First-principles data

When rhombohedral SnCrO2 in R-3m, #166 is calculated with r²SCAN+U, the states at the Fermi level is 0.096 per eV per atom.